Computed values

Q: What does r2SCAN give for Pt at the (10-11)[1-210] symmetric tilt grain boundary in hcp Ru (substituting on the most open Ru site, one solute atom per 0.66 nm²) (remark: this method missed its lab check)?
A: The segregation energy relative to a substitutional site in bulk Ru (negative = favorable segregation) is -0.06 eV.

Task: estimate the r2SCAN result for manganese at the coincidence-lattice interface between the (0001) face of Ru and the (001) face of TiN (solute at an Ru site, 1.3 Å from the interface plane, 1.01 nm² of interface per solute atom, matching 16:11 surface unit cells, rotated 4.3°, TiN at 3.1% and -0.2% strain) (remark: not checked against measurements; an idealized interface, with no sites tried inside the TiN).
Answer: segregation energy relative to a substitutional site in bulk Ru (negative = favorable segregation) -0.38 eV

Task: estimate the r2SCAN result for Cl at the coincidence boundary between Ru (0001) and WC-prototype TaN (0001) terminated by Ta (solute at an Ru site, 1.2 Å from the interface plane, 1.01 nm² of interface per solute atom, matching 16:13 surface unit cells, rotated 13.9°, TaN at 2.2% and 2.2% strain) (remark: not checked against measurements; an idealized interface, with no sites tried inside the TaN).
Answer: segregation energy relative to a substitutional site in bulk Ru (negative = favorable segregation) -1.37 eV

Q: What does r2SCAN give for Ge segregated to the coincidence interface between Ru(0001) and Si-terminated 3C-SiC(111) (one solute atom per 0.76 nm², with SiC strained 1.4% and 1.4% to fit a 4:3 surface-cell match at 30° rotation) (remark: not checked against measurements; an idealized interface, with no sites tried inside the SiC)?
A: The segregation energy at the preferred site with respect to the substitutional position in bulk Ru (negative = exothermic) is -0.67 eV.